Simulation summary

Within r²SCAN+rVV10, one Xe atom on free-standing graphene with a six-atom hole (one ring) whose 6 rim atoms are replaced by O (at the transition state for passing through) (remark: within the noise) is found to have an imaginary frequency along the reaction coordinate with the sheet fixed of 68 1/cm.

Within r²SCAN+rVV10, one Ar atom on free-standing monolayer h-BN with a six-atom hole (one ring) whose 6 rim atoms each carry one H (at the transition state for passing through) (remark: within the noise) is found to have an imaginary frequency along the reaction coordinate with the sheet fixed of 79 1/cm.

Within r²SCAN+rVV10, one H2O molecule on freestanding O-doped porous graphene (pore of one missing six-atom ring, 6 substitutional O atoms at the rim) (at the saddle point for passage through the sheet) (remark: within the noise) is found to have an imaginary frequency along the reaction coordinate with the sheet fixed of 76 1/cm.